Calculated properties

crystal  theory  remark  reversible work per unit area to separate the interface into two free surfaces [J/m²]  interfacial work of adhesion (bounded above by 2γ of the metal) [J/m²]  contact angle θ [°]
Mo (110)/YTaO4 (010) (M′-fergusonite structure)  r2SCAN+rVV10  this method failed a lab check: a work of adhesion's change between two substrates  1.37  1.37  126